Simulation summary

| formula | symmetry | case | functional | remark | result |
|---|---|---|---|---|---|
| rutile GeO2 | P4_2/mnm | Al on the Ge site (Al_{Ge}), charge 0, spin 1/2, about Cs symmetry, nucleus: O with 3 Ge at 1.86 to 1.92 Å, 2.65 Å from the atom with the most spin, mean of 2 alike | HSE06 | - | smallest-magnitude principal value of the ¹⁷O hyperfine tensor 2.23 MHz; oxygen-17 hyperfine interaction tensor eigenvalue with the middle absolute value 2.57 MHz; largest-magnitude principal value of the ¹⁷O hyperfine tensor -9.85 MHz; core spin-polarisation contribution to A_iso(¹⁷O) 3.03 MHz |
| a 5-atom Ru cluster on monolayer WSe2 | - | lowest form found, unreacted with the surface | rev-vdW-DF2 | the same calculation in r2SCAN+rVV10 missed its lab check; rests on an intact structure that is metastable against reacting with the surface | dissociation energy into adsorbed 3-atom and 2-atom clusters 4.42 eV |
| hydroxylated m-HfO2(-111) slab with 2.3 singly coordinated and 2.3 bridge-bonded OH groups per nm² of surface | - | adsorbed product of the step O-H* + HfI4 → O-HfI3* + HI, 0.76 nm⁻² coverage | r2SCAN on r2SCAN+rVV10 geometries | the product may have lower forms | adsorbate-induced VL shift vs. the surface before adsorption 1.00 eV |
| amorphous InGaZnO4 cooled from the melt at 270 K/ps | - | O atom (bonded to 1 In and 2 Ga at 1.83 to 2.25 Å), pristine structure from quench run 8 | r2SCAN with semicore states | such values missed their lab check; a learned potential made the glass; the sign means little, as η is near 1 | NQCC C_Q for ¹⁷O -3.81 MHz |
| the reaction N2H4* + Br* → NH2NH* + HBr* on Mo(321) | - | - | harmonic transition-state theory on optB88-vdW//rev-vdW-DF2 | the same calculation in rev-vdW-DF2 missed its lab check on barriers; a lower path, on which other bonds change too, may exist | log10 of the site-normalized forward rate constant in s⁻¹ at unit coverages, 200 °C -6.5; log10 of the site-normalized forward rate constant in s⁻¹ at unit coverages, 300 °C -3.1; log10 of the site-normalized forward rate constant in s⁻¹ at unit coverages, 400 °C -0.7; 300 °C reverse rate constant per site at unit coverages, log10(k/s⁻¹) 9.9 |
| the reaction CH2C(C)C(C)CH* → CH2CC* + CHCC* on Ru(10-11) | - | - | r2SCAN+rVV10//rev-vdW-DF2 | the same calculation in rev-vdW-DF2 missed its lab check | forward barrier Ea,fwd, referenced to the adsorbed reactant 0.87 eV |
| non-crystalline TiO2 with 4.1 surface OH groups per square nanometer | - | MoO2Cl2 adsorbed, in-plane cell area 1.46 nm² | transition-state theory on r2SCAN+rVV10 | not checked against measurements; one patch of a glass that a learned potential made | Arrhenius E_des for intact molecular desorption at 250 °C 1.26 eV; log10 of the pre-exponential factor for molecular desorption in s⁻¹ at 250 °C 18.5; 150 °C rate constant for desorption as the intact molecule, as log10(k/s⁻¹) 3.4; 250 °C rate constant for desorption as the intact molecule, as log10(k/s⁻¹) 6.3; 350 °C rate constant for desorption as the intact molecule, as log10(k/s⁻¹) 8.2; 450 °C rate constant for desorption as the intact molecule, as log10(k/s⁻¹) 9.6 |
| non-crystalline SiO2 with 4.1 surface OH groups per square nanometer | - | reaction C6H4N3* + H2O → benzotriazole + OH* at a full inhibitor layer of benzotriazole (bound by benzotriazole + OH* → C6H4N3* + H2O; 2.1 per nm²), at a gas pressure of 10 Pa, in a 1.45 nm² simulation cell | transition-state theory on HSE06-D3(BJ)//r2SCAN+rVV10 | r2SCAN+rVV10 missed its lab check on layers' densities and losses; a higher saddle may lie on the way; one patch of a glass that a learned potential made; the slab has a lower form | Arrhenius activation energy of the reaction from the adsorbed state at 250 °C 0.61 eV; log10 of the first-order rate constant for reaction of the adsorbed species, in s⁻¹, at 250 °C 6.8; decadic logarithm of the reverse reaction rate constant, k in s⁻¹, at 250 °C 2.1; log10 γ (γ = reaction probability per collision) at 250 °C -4.7 |